At the hybrid DFT (HSE06) level, As on O's site in wurtzite ZnO [P63mc] (net spin 0 μB at charge +5 and 1 μB at charge +4, in a metastable form at charge +5) (remark: it has rearranged away from the named sites; one charge is never the lowest (negative U); the same atoms are lower as another defect; an unsure charge correction; from an extrapolated curve; such values missed their lab check) shows a Franck–Condon shift d_FC in charge state +4, from the geometry of charge state +5 of 1.68 eV. According to r2SCAN with HSE06 band edges, Pt on Si's site in zinc-blende GeSi [F-43m] (remark: unreliable, as a larger cell changes the relaxation energy greatly) has a Franck-Condon shift d_FC for capture of an electron by a center of charge +1 of 0.18 eV. According to DFT (r2SCAN), the P_N-V_Ga associate in wurtzite GaN (net spin 0 μB at charge -1 and 1 μB at charge -2) (remark: the same atoms are lower as another defect; such values missed their lab check) has a Franck–Condon shift d_FC in charge state -1, from the geometry of charge state -2 of 0.47 eV, a mean number of phonons emitted (Huang–Rhys factor) on relaxing in charge state -1 from the charge -2 geometry of 18, an effective phonon frequency ħΩ for charge state -1 in the -1/-2 configuration coordinate diagram of 20 meV, a Franck–Condon shift d_FC in charge state -2, from the geometry of charge state -1 of 1.06 eV, a mean number of phonons emitted (Huang–Rhys factor) on relaxing in charge state -2 from the charge -1 geometry of 37 and an effective phonon frequency ħΩ for charge state -2 in the -1/-2 configuration coordinate diagram of 26 meV. At the DD-r2SCAN level, the V_Si-H_i associate in quartz (SiO2) [P3_221] (net spin 1 μB at charge 0 and 0 μB at charge -1, in a metastable form at charge -1) (remark: such values missed their lab check) shows a Franck–Condon shift d_FC in charge state 0, from the geometry of charge state -1 of 2.34 eV and a Franck–Condon shift d_FC in charge state -1, from the geometry of charge state 0 of 2.35 eV.